Simulation summary

ScIrCoGa [F-43m, cubic] was studied in SevenNet-0 (machine-learned potential), where its bulk modulus equals 168 GPa. AgScO2 [P63/mmc, hexagonal] was studied in DFT-PBEsol, where its mean lattice thermal conductivity at 300 K equals 20.82 W/(m K), its lattice thermal conductivity across the c axis at 300 K equals 16.87 W/(m K), its lattice thermal conductivity along the c axis at 300 K equals 28.74 W/(m K) and its mean lattice thermal conductivity at 300 K with a single isotope of each element equals 20.90 W/(m K).